First-principles data

Q: What does r2SCAN+rVV10 give for Y3BBi (space group Pm-3m)?
A: The unscreened Drude plasma frequency ħω_p is 3.44 eV, the lowest plasmon frequency is 13.80 eV, the solar absorptivity of the opaque material is 53 %, the luminous transmittance of a 10 nm thick film is 35 % and the mean imaginary part of the interband dielectric function from 800 to 2500 nm is 17.

Q: What does r²SCAN give for Zr3IrPdAuZn3 (space group P-6)?
A: The unscreened Drude plasma frequency ħω_p is 3.21 eV, the minimum unscreened ħω_p over polarizations is 2.39 eV, the lowest plasmon frequency is 13.55 eV, the solar absorptivity of the opaque material is 42 %, the luminous transmittance of a 10 nm thick film is 18 % and the hyperbolic window width is 0.00 eV.